First-principles data

Task: estimate the RPBE//rev-vdW-DF2 result for the reaction Ni(iPr-dad)2(g) + 2/3 Si3H8(g) → NiSi2(s) + 4 CH3C(CH2)NH2(g) + 2 C2H4(g) + 2/3 H2(g) (iPr-dad: 1,4-diisopropyl-1,4-diazabutadiene) (remark: this method missed its lab check, putting depositions too far uphill).
Answer: ΔEel for the reaction -1.15 eV, free energy change of the reaction at 200 °C, 1 bar of each gas -5.20 eV, free energy change of the reaction at 300 °C, 1 bar of each gas -6.03 eV and free energy change of the reaction at 400 °C, 1 bar of each gas -6.86 eV

Task: estimate the RPBE//rev-vdW-DF2 result for AlI adsorbed on the Cl-precovered (7.5 nm⁻²), Al/Ni-terminated NiAl(110) surface (0.94 nm² cell) (remark: the same calculation in rev-vdW-DF2 missed its lab check on clean surfaces).
Answer: energy of adsorption (negative = exothermic) -2.44 eV and ΔΔE_ads vs. clean surface (positive = weaker binding) -0.39 eV

Q: What does HSE06//r2SCAN+rVV10 give for the reaction OH(surface) + 1/2 Br2(g) → Br(surface) + 1/2 O2(g) + 1/2 H2(g) on rearranged OH-terminated amorphous InGaZnO4 with 3.4 OH/nm² replaced by Br (1.16 nm² cell) (remark: not checked against measurements; a rebuilt layer, which a real surface needn't reach; one patch of a glass that a learned potential made)?
A: The integral reaction energy at this coverage, averaged from zero coverage is 1.25 eV.

Task: estimate the r2SCAN+rVV10 on r2SCAN geometries result for an added Sb atom in organosilicate glass (SiCOH), methyl-to-silicon ratio 2:3 (Fermi level at mid-gap) (remark: not checked against measurements; the glass is a bond-switching model).
Answer: equilibrium charge state 0.00 e

Q: What does r2SCAN-D4//ωB97X-D3(BJ) (ωB97X-V for some structures) give for the formation of Ru(C6H6)(SiH3)2 from Ru(C6H6) and Si2H6 by gas-phase oxidative addition (remark: the same calculation in ωB97M-V missed its lab check on transition metals' reaction enthalpies; a species has a lower, rearranged form; the bond is only partly broken in the product; a species is a high-lying triplet, not what would really form)?
A: The ΔH_rxn at 298 K is -182.2 kJ mol⁻¹.

Q: What does r2SCAN ΔSCF on r2SCAN+rVV10 geometries give for a Sn atom (in F3Sn; bonded to 3 F, and to 2 O of the surface) of reacted SnF4 (split into F3HOSn (with OH from the slab, on O) and F (on Al)) on hydroxylated (0001) surface of α-Al2O3 with a bridging OH density of 15.3 nm⁻² (coverage 0.73 per nm²) (remark: its lab check passed, but had no case like this; its calibration, in a metal, may not carry over; other products may be lower; less sure, as electrons probably drifted into a level that the hole pulls down)?
A: The Sn 3d5/2 BE (vs. E_vac of the adsorbate-free surface, one-point calibration to experiment) is 492.14 eV.

Q: What does ωB97X-D3(BJ) give for the transition structure for OsO2(NH2O)(OH) formation by gas-phase addition of NH3 to OsO4 (singlet path)?
A: The absolute frequency of the imaginary mode is 850 cm^-1, the length of the additional Os-N bond between the two reactants is 2.98 Å, the MBO(Os–N) for the additional bond between reactants 1 and 2 is 0.23 and the q_Hirshfeld (first reactant fragment) is -0.34 e.

Task: estimate the transition-state theory on rev-vdW-DF2//r2SCAN+rVV10 result for the etch step (*Ge)2(*SiH)GeH + H2O(g) → (*Ge)2GeH(OH) + *SiH2 (H2O breaking the Ge-Si dimer bond) on Si0.5Ge0.5(100)-(2×1) with one H per dimer atom (1.22 nm² cell) (remark: r2SCAN+rVV10 missed its lab check on barriers; one random arrangement of the alloy).
Answer: log10 of the rate per empty site in s⁻¹ for gas-phase reactant at 1 Torr crossing the barrier at 25 °C -17.4, log10 of the rate per empty site in s⁻¹ for gas-phase reactant at 1 Torr crossing the barrier at 250 °C -8.6, log10 of the rate per empty site in s⁻¹ for gas-phase reactant at 1 Torr crossing the barrier at 600 °C -3.9, log10(k/s⁻¹) from the adsorbed state at 25 °C -10.9 and log10(k/s⁻¹) from the adsorbed state at 250 °C -1.2